Simulation summary

crystal; system; method; remark; ⁹¹Zr anisotropic hyperfine coupling constant b (A∥ = a + 2b) [MHz]
baddeleyite (zirconium oxide); defect pair of Al at the Zr position and interstitial H, charge -1, spin 1/2, about C1 symmetry, nucleus: Zr with 7 O at 2.03 to 2.31 Å, 3.92 Å from the atom with the most spin; r2SCAN on HSE06 geometries; "hardly checked against measurements for such a metal; this charge is never the stable one; the orbital term is left out, and may be large; the isotropic part lacks core polarization; in a test radical the isotropic part was over 25% off the all-electron value"; 1.05